Calculated properties

When CaSO4(110) [F-43m, cubic] (6.0 Å film) is calculated with HSE06@PBE, the electron affinity χ is 1.93 eV.
When Pb3SSe2(010) [Immm, orthorhombic] (12.1 Å film) is calculated with r2SCAN, the electron affinity χ is 3.15 eV.
When an ultrathin sheet of In3GaSe4 [Pm, monoclinic] (1 layer) is calculated with HSEsol (remark: doubtful), the electron affinity χ is 4.17 eV.
Measurements on MgO (Fm-3m) find an electron affinity of 1 eV. We ran PBEsol on a (110) slab of periclase (MgO) (10.4 Å film) and found that its electron affinity χ is 2.55 eV.